First-principles data

formula; system; method; isotropic ¹⁴N hyperfine coupling a [MHz]; axial ¹⁴N hyperfine coupling b (A∥ = a + 2b) [MHz]; quadrupole coupling eQVzz/h of ¹⁴N [MHz]; net spin on the atom (in its Voronoi cell) [electrons]
wurtzite aluminum nitride; (C_N + Ga_Al) complex, charge 0, spin 1/2, about C1 symmetry, nucleus: N with 4 Al at 1.89 to 1.91 Å, 3.11 Å from the atom with the most spin; PBEsol on HSE06 geometries; 3.79; 2.91; 0.35; 0.055